Calculated properties

HSE06 predicts that neutral Va(Mo) in MoS2Se2W [P-6m2] (24-atom cell) (remark: doubtful: the moment doesn't fit the electron count, so bands are partly filled on this k-mesh) has a calculated E_gap (HOMO-LUMO) of 0.000 eV, a total magnetic moment per cell of 1.5 μB and a largest on-site spin moment of 0.181 μB.
PBE gives neutral Hg(Zn) in Hg3SSe3Te2Zn3 [P31m] (36-atom cell) a calculated E_gap (HOMO-LUMO) of 0.000 eV.